2H-tungsten(IV) sulfide (P6_3/mmc), self-trapped electron by r2SCAN+rVV10 (remark: no self-trapped carrier was found) -> trapping energy 0.00 eV